Computed values

ZnMn2TiO6 in R3
functional: DFT (r2SCAN)
bulk modulus: 180 GPa